| Crystal | Space group | System | Method | Remark | Result |
|---|---|---|---|---|---|
| Tl2H2TeSe | P-1 | - | PBEsol+D3(BJ) | doubtful: it includes the strain energy of another functional's geometry | ΔHf 0.03 eV per atom |
| Cs2NaNbSe4 | I-42m | - | HISS | - | calculated energy band gap 2.98 eV |
| intermetallic Ti3Fe2Ga3 | P-62m | - | r2SCAN meta-GGA | without LO-TO splitting | top zone-centre optical mode 285 cm^-1 |
| ordered Ba0.75Ca0.25PAs | Cm | - | BEEF-vdW | - | average DOS within approximately ±0.4 eV of the Fermi level 0.250 states/eV per atom; ΔH_mix relative to BaPAs (P21/m) and CaPAs (P21/m) 22.78 meV atom⁻¹ |
| ordered Rb0.5Na0.5MgP | P4mm | - | DFT (PBEsol) | without LO-TO splitting | top zone-centre optical mode 346 cm^-1 |
| Mg3ZrTi2N6 | C2/m | - | DFT (PBEsol) | - | longitudinal sound speed in the polycrystalline material 9.286 km s⁻¹; vt (polycrystal) 5.655 km s⁻¹; ΘD (elastic) 856.3 K |
| intermetallic Mg2YCo2 | I4/mmm | - | PET-OMat-S (machine-learned potential) | - | ΔHf 0.03 eV per atom |
| LuNi4Ge (lutetium nickel germanide) | F-43m | in the unit cell of LuNi4Sn | HSE12s | - | calculated energy band gap 0.00 eV |